the aqueous cleavage of the Al-F bond of AlF2(H2O)3-F by F⁻ (3 further explicit waters, etchant at 1 mol/L, a path on which the metal first binds the new group) was studied in ωB97M-V/C-PCM//B3LYP-D4 (remark: this method missed its lab check; the change with temperature is unreliable; ωB97M-V's barriers on metals are below measured ones), where its lg(k/s⁻¹) per bond from Eyring theory at 80 °C and c(etchant) = 1 mol/L equals 5.9.
OH⁻-mediated Si–Ge bond scission in the SiGe model cluster SiH2(OH)-Ge(GeH3)3 in water (3 further explicit waters, etchant at 1 mol/L, associative path) was studied in PBE0-D3(BJ)/SMD//B3LYP-D4 (remark: this method missed its lab check; the change with temperature is unreliable; ωB97M-V's barriers for Ge and SiGe are far above those from measured etch rates), where its lg(k/s⁻¹) per bond from Eyring theory at 80 °C and c(etchant) = 1 mol/L equals 3.9.
the aqueous cleavage of the Si-H bond of SiH(SiH3)2-H (a cluster model of silicon) by water (helped by NH3) (3 further explicit waters, etchant at 1 mol/L, associative path) was studied in ωB97M-V/C-PCM//B3LYP-D4 (remark: this method missed its lab check; the change with temperature is unreliable), where its lg(k/s⁻¹) per bond from Eyring theory at 80 °C and c(etchant) = 1 mol/L equals -3.4.
Within DLPNO-CCSD(T)/CBS//B3LYP-D4 plus ωB97M-V/SMD solvation, the aqueous oxidation of the Ge-Si bond of GeH2(SiH3)-SiH3 (a cluster model of SiGe) by HO2⁻ (no further explicit waters, etchant at 1 mol/L, multistep oxidation) (remark: this method missed its lab check; the change with temperature is unreliable; with so few waters the separated reactants lie too high, so the etchant seems too reactive; ωB97M-V's barriers for Ge and SiGe are far above those from measured etch rates) is found to have a lg(k/s⁻¹) per bond from Eyring theory at 80 °C and c(etchant) = 1 mol/L of 7.5.
Within PBE0-D3(BJ)/SMD//B3LYP-D4, Si-Si bond cleavage in Si(SiH3)2(OH)-SiH3 (a cluster model of silicon) by HF in aqueous solution (no further explicit waters, etchant at 1 mol/L, direct path with no adduct) (remark: this method missed its lab check; the change with temperature is unreliable) is found to have a lg(k/s⁻¹) per bond from Eyring theory at 80 °C and c(etchant) = 1 mol/L of -12.2.
aqueous Si–O hydrolysis (cluster: SiF3-OSi(OH)2F, model for: SiO2, reagent: H2O, assisting species: H3PO4) (3 further explicit waters, etchant at 1 mol/L, associative path) was studied in LC-ωPBE-D3(BJ)/SMD//B3LYP-D4 (remark: this method missed its lab check; the change with temperature is unreliable; rough, as its top isn't a saddle), where its lg(k/s⁻¹) per bond from Eyring theory at 80 °C and c(etchant) = 1 mol/L equals 5.2 and its lg(k/s⁻¹) per bond from Eyring theory at 160 °C and c(etchant) = 1 mol/L equals 4.5.
the wet-etch step in which H3PO4 in water breaks the Ta-O bond of the Ta2O5 cluster model TaO(OH)2-OTaO(OH)2 (3 further explicit waters, etchant at 1 mol/L, a path on which the metal first binds the new group) was studied in ωB97M-V/C-PCM//B3LYP-D4 (remark: this method missed its lab check; the change with temperature is unreliable; the metal has fewer neighbors than in many solids, so may react far more easily than its film; the metal may hold too few waters; ωB97M-V's barriers on metals are below measured ones; forms with a further bridge, which can be much lower, were left out), where its lg(k/s⁻¹) per bond from Eyring theory at 80 °C and c(etchant) = 1 mol/L equals 1.0 and its lg(k/s⁻¹) per bond from Eyring theory at 160 °C and c(etchant) = 1 mol/L equals 3.1.
the aqueous cleavage of the Si-N bond of SiCl(OH)2-NHSiH3 (a cluster model of nitride with leftover Cl) by F⁻ (3 further explicit waters, etchant at 1 mol/L, associative path) was studied in DLPNO-CCSD(T)/CBS//B3LYP-D4 plus ωB97M-V/SMD solvation (remark: this method missed its lab check; the change with temperature is unreliable; a lower path may exist; ωB97M-V's Si-N barriers are far below those from measured etch rates), where its lg(k/s⁻¹) per bond from Eyring theory at 80 °C and c(etchant) = 1 mol/L equals -0.2.
Within PBE0-D3(BJ)/SMD//B3LYP-D4, the aqueous-phase hydrolysis of the In-As linkage by H3O⁺ in the InCl2(H2O)-AsH2 cluster representing InAs (3 further explicit waters, etchant at 1 mol/L, hydrolysis) (remark: this method missed its lab check; the change with temperature is unreliable; the metal has fewer neighbors than in many solids, so may react far more easily than its film; the metal may hold too few waters; ωB97M-V's barriers on metals are below measured ones) is found to have a lg(k/s⁻¹) per bond from Eyring theory at 80 °C and c(etchant) = 1 mol/L of 1.7 and a lg(k/s⁻¹) per bond from Eyring theory at 160 °C and c(etchant) = 1 mol/L of 1.8.
Within ωB97M-V/C-PCM//B3LYP-D4, the oxidation of the Si–Ge bond in the SiGe cluster model SiH2(GeH3)-GeH3 by H2SO5 in aqueous solution (3 further explicit waters, etchant at 1 mol/L, its parts already together, one-step oxidation) (remark: this method missed its lab check; the change with temperature is unreliable; ωB97M-V's barriers for Ge and SiGe are far above those from measured etch rates) is found to have a log₁₀(k_TST/s⁻¹) per bond (80 °C, [preassociated etchant] = 1 M) of -10.6 and a log₁₀(k_TST/s⁻¹) per bond (130 °C, [preassociated etchant] = 1 M) of -8.7.
the wet-etch step in which HF in water breaks the Ti-O bond of the TiO2 cluster model Ti(OH)2F-OTi(OH)3 (3 further explicit waters, etchant at 1 mol/L, a path on which the metal first binds the new group) was studied in r2SCAN-D4/SMD//B3LYP-D4 (remark: this method missed its lab check; the change with temperature is unreliable; the metal has fewer neighbors than in many solids, so may react far more easily than its film; the metal may hold too few waters; ωB97M-V's barriers on metals are below measured ones; forms with a further bridge, which can be much lower, were left out), where its lg(k/s⁻¹) per bond from Eyring theory at 80 °C and c(etchant) = 1 mol/L equals 5.8.
the aqueous cleavage of the Ga-O bond of Ga(OH)2(H2O)-OZn(OH)(H2O)2 (a cluster model of an oxide of In, Ga, Zn or Sn, such as IGZO or ITO) by H2O2 (keeping its O-O bond) (3 further explicit waters, etchant at 1 mol/L, a path on which the metal first binds the new group) was studied in ωB97M-V/C-PCM//B3LYP-D4 (remark: this method missed its lab check; the change with temperature is unreliable; the metal has fewer neighbors than in many solids, so may react far more easily than its film; the metal may hold too few waters; ωB97M-V's barriers on metals are below measured ones; forms with a further bridge, which can be much lower, were left out), where its lg(k/s⁻¹) per bond from Eyring theory at 80 °C and c(etchant) = 1 mol/L equals 5.2.
the aqueous-phase hydrolysis of the Sn-O linkage by H3O⁺ in the Sn(OH)3-OSn(OH)3 cluster representing SnO2 (1 further explicit water, etchant at 1 mol/L, hydrolysis) was studied in ωB97M-V/C-PCM//B3LYP-D4 (remark: this method missed its lab check; the change with temperature is unreliable; the metal has fewer neighbors than in many solids, so may react far more easily than its film; the metal may hold too few waters; with so few waters the separated reactants lie too high, so the etchant seems too reactive; ωB97M-V's barriers on metals are below measured ones; forms with a further bridge, which can be much lower, were left out), where its lg(k/s⁻¹) per bond from Eyring theory at 80 °C and c(etchant) = 1 mol/L equals 4.9 and its lg(k/s⁻¹) per bond from Eyring theory at 160 °C and c(etchant) = 1 mol/L equals 6.5.
Within PBE0-D3(BJ)/SMD//B3LYP-D4, the aqueous reaction Si(OH)3-NH2 + F⁻ (Si–N cleavage, SiN_x cluster model) (2 further explicit waters, etchant at 1 mol/L, associative path) (remark: this method missed its lab check; the change with temperature is unreliable; ωB97M-V's Si-N barriers are far below those from measured etch rates) is found to have a lg(k/s⁻¹) per bond from Eyring theory at 80 °C and c(etchant) = 1 mol/L of 5.7.
Within r2SCAN-D4/SMD//B3LYP-D4, the Ge(GeH3)(OH)2-GeH3 + F⁻ reaction in water (Ge-Ge cleavage, Ge cluster model) (3 further explicit waters, etchant at 1 mol/L, direct path with no adduct) (remark: this method missed its lab check; the change with temperature is unreliable; ωB97M-V's barriers for Ge and SiGe are far above those from measured etch rates) is found to have a lg(k/s⁻¹) per bond from Eyring theory at 80 °C and c(etchant) = 1 mol/L of -3.8.
the aqueous etch step in which H2O, aided by ethylenediamine (en), breaks the Ge-Si bond of the SiGe model cluster Ge(SiH3)(OH)2-SiH3 (3 further explicit waters, etchant at 1 mol/L, associative path) was studied in LC-ωPBE-D3(BJ)/SMD//B3LYP-D4 (remark: this method missed its lab check; the change with temperature is unreliable; ωB97M-V's barriers for Ge and SiGe are far above those from measured etch rates), where its lg(k/s⁻¹) per bond from Eyring theory at 80 °C and c(etchant) = 1 mol/L equals -3.9.
Within LC-ωPBE-D3(BJ)/SMD//B3LYP-D4, acid attack by aqueous H3O⁺ on the silicon nitride model cluster Si(NHSiH3)2(NH2)-NHSiH3 with hydrolysis of its Si–N bond (3 further explicit waters, etchant at 1 mol/L, associative path) (remark: this method missed its lab check; the change with temperature is unreliable; ωB97M-V's Si-N barriers are far below those from measured etch rates) is found to have a lg(k/s⁻¹) per bond from Eyring theory at 80 °C and c(etchant) = 1 mol/L of 7.9 and a lg(k/s⁻¹) per bond from Eyring theory at 160 °C and c(etchant) = 1 mol/L of 7.2.
Within DLPNO-CCSD(T)/CBS//B3LYP-D4 plus ωB97M-V/SMD solvation, the aqueous cleavage of the Si-N bond of Si(OH)3-NHSiH3 (a cluster model of silicon nitride) by acid hydrolysis with H3O⁺ (3 further explicit waters, etchant at 1 mol/L, associative path) (remark: this method missed its lab check; the change with temperature is unreliable; ωB97M-V's Si-N barriers are far below those from measured etch rates) is found to have a lg(k/s⁻¹) per bond from Eyring theory at 80 °C and c(etchant) = 1 mol/L of 4.0 and a lg(k/s⁻¹) per bond from Eyring theory at 160 °C and c(etchant) = 1 mol/L of 3.6.
Si–Si bond cleavage in the silicon cluster model Si(SiH3)F2-SiH3 by HF with HCl in aqueous solution (3 further explicit waters, etchant at 1 mol/L, its parts already together, associative path) was studied in PBE0-D3(BJ)/SMD//B3LYP-D4 (remark: this method missed its lab check; the change with temperature is unreliable), where its log₁₀(k_TST/s⁻¹) per bond (80 °C, [preassociated etchant] = 1 M) equals -5.1.
Within LC-ωPBE-D3(BJ)/SMD//B3LYP-D4, the rupture of the B–O bond of B(OH)2-OSi(OH)3 (a molecular model of borosilicate glass) by the H2PO4⁻ anion in water (3 further explicit waters, etchant at 1 mol/L, associative path) (remark: this method missed its lab check; the change with temperature is unreliable) is found to have a lg(k/s⁻¹) per bond from Eyring theory at 80 °C and c(etchant) = 1 mol/L of 6.2 and a lg(k/s⁻¹) per bond from Eyring theory at 160 °C and c(etchant) = 1 mol/L of 5.5.
Within LC-ωPBE-D3(BJ)/SMD//B3LYP-D4, the aqueous cleavage of the Si-O bond of SiH-O at a corner of the cage Si4O6, whose other corners bear H (a cluster model of hydrogen silsesquioxane) by acid hydrolysis with H3O⁺ (3 further explicit waters, etchant at 1 mol/L, associative path) (remark: this method missed its lab check; the change with temperature is unreliable; probably too high, as the hydronium must stay beside the bond) is found to have a lg(k/s⁻¹) per bond from Eyring theory at 80 °C and c(etchant) = 1 mol/L of 1.6 and a lg(k/s⁻¹) per bond from Eyring theory at 160 °C and c(etchant) = 1 mol/L of 1.8.
Within LC-ωPBE-D3(BJ)/SMD//B3LYP-D4, the breaking of the Si-N bond in a cluster model of SiCN, Si(NH2)3-N(CH3)2, by HF with H3O⁺ participation in the aqueous phase (3 further explicit waters, etchant at 1 mol/L, its parts already together, associative path) (remark: this method missed its lab check; the change with temperature is unreliable; probably overstates the barrier, as another protonated group would leave first; ωB97M-V's Si-N barriers are far below those from measured etch rates) is found to have a log₁₀(k_TST/s⁻¹) per bond (80 °C, [preassociated etchant] = 1 M) of 6.0.
Within r2SCAN-D4/SMD//B3LYP-D4, the aqueous cleavage of the Si-O bond of Si(OH)2F-OSi(OH)3 (a cluster model of SiO2) by HCl (3 further explicit waters, etchant at 1 mol/L, its parts already together, associative path) (remark: this method missed its lab check; the change with temperature is unreliable) is found to have a log₁₀(k_TST/s⁻¹) per bond (80 °C, [preassociated etchant] = 1 M) of -1.4.
the aqueous cleavage of the Zn-O bond of Zn(OH)(H2O)2-OSn(OH)3 (a cluster model of an oxide of In, Ga, Zn or Sn, such as IGZO or ITO) by H2O2 (keeping its O-O bond) (3 further explicit waters, etchant at 1 mol/L, a path on which the metal first binds the new group) was studied in PBE0-D3(BJ)/SMD//B3LYP-D4 (remark: this method missed its lab check; the change with temperature is unreliable; the metal has fewer neighbors than in many solids, so may react far more easily than its film; the metal may hold too few waters; ωB97M-V's barriers on metals are below measured ones; forms with a further bridge, which can be much lower, were left out), where its lg(k/s⁻¹) per bond from Eyring theory at 80 °C and c(etchant) = 1 mol/L equals 8.1.
the aqueous reaction Si(OH)F2-NHSiH3 + F⁻ (Si–N cleavage, SiN_x cluster model) (3 further explicit waters, etchant at 1 mol/L, associative path) was studied in LC-ωPBE-D3(BJ)/SMD//B3LYP-D4 (remark: this method missed its lab check; the change with temperature is unreliable; ωB97M-V's Si-N barriers are far below those from measured etch rates), where its lg(k/s⁻¹) per bond from Eyring theory at 80 °C and c(etchant) = 1 mol/L equals 4.1.
the aqueous cleavage of the Si-O bond of Si(NH2)2(OH)-OSiH3 (a cluster model of silicon oxynitride) by OH⁻ (3 further explicit waters, etchant at 1 mol/L, associative path) was studied in DLPNO-CCSD(T)/CBS//B3LYP-D4 plus ωB97M-V/SMD solvation (remark: this method missed its lab check; the change with temperature is unreliable), where its lg(k/s⁻¹) per bond from Eyring theory at 80 °C and c(etchant) = 1 mol/L equals 3.0.
Within PBE0-D3(BJ)/SMD//B3LYP-D4, the aqueous cleavage of the Al-N bond of Al(OH)2(H2O)-NHAl(OH)2(H2O) (a cluster model of AlN) by NH2OH (by its O) (3 further explicit waters, etchant at 1 mol/L, a path on which the metal first binds the new group) (remark: this method missed its lab check; the change with temperature is unreliable; the metal has fewer neighbors than in many solids, so may react far more easily than its film; the metal may hold too few waters; ωB97M-V's barriers on metals are below measured ones; forms with a further bridge, which can be much lower, were left out) is found to have a lg(k/s⁻¹) per bond from Eyring theory at 80 °C and c(etchant) = 1 mol/L of 3.6.
Within PBE0-D3(BJ)/SMD//B3LYP-D4, HF2⁻-mediated Si–O bond scission in the SiO2 model cluster SiF3-OSi(OH)2F in water (3 further explicit waters, etchant at 1 mol/L, associative path) (remark: this method missed its lab check; the change with temperature is unreliable) is found to have a lg(k/s⁻¹) per bond from Eyring theory at 80 °C and c(etchant) = 1 mol/L of 8.4.
the aqueous cleavage of the Si-N bond of Si(NH2)(OH)2-NHSiH3 (a cluster model of silicon nitride) by F⁻ (3 further explicit waters, etchant at 1 mol/L, associative path) was studied in LC-ωPBE-D3(BJ)/SMD//B3LYP-D4 (remark: this method missed its lab check; the change with temperature is unreliable; ωB97M-V's Si-N barriers are far below those from measured etch rates), where its lg(k/s⁻¹) per bond from Eyring theory at 80 °C and c(etchant) = 1 mol/L equals 0.2.
Within r2SCAN-D4/SMD//B3LYP-D4, Si–Cl bond scission via acid hydrolysis with H3O⁺(aq) in the post-halogen-etch silicon model cluster SiH2(SiH3)–Cl (3 further explicit waters, etchant at 1 mol/L, associative path) (remark: this method missed its lab check; the change with temperature is unreliable; probably too high, as the hydronium must stay beside the bond) is found to have a lg(k/s⁻¹) per bond from Eyring theory at 80 °C and c(etchant) = 1 mol/L of 2.4 and a lg(k/s⁻¹) per bond from Eyring theory at 160 °C and c(etchant) = 1 mol/L of 2.5.
Within ωB97M-V/C-PCM//B3LYP-D4, the Si-Si cleavage reaction between F⁻(aq) and the Si(SiH3)2(OH)-SiH3 cluster model of silicon (2 further explicit waters, etchant at 1 mol/L, associative path) (remark: this method missed its lab check; the change with temperature is unreliable) is found to have a lg(k/s⁻¹) per bond from Eyring theory at 80 °C and c(etchant) = 1 mol/L of 5.6.
the aqueous cleavage of the Si-Si bond of Si(SiH3)F2-SiH3 (a cluster model of silicon) by water (helped by H3PO4) (3 further explicit waters, etchant at 1 mol/L, associative path) was studied in r2SCAN-D4/SMD//B3LYP-D4 (remark: this method missed its lab check; the change with temperature is unreliable), where its lg(k/s⁻¹) per bond from Eyring theory at 80 °C and c(etchant) = 1 mol/L equals -0.7 and its lg(k/s⁻¹) per bond from Eyring theory at 160 °C and c(etchant) = 1 mol/L equals 0.1.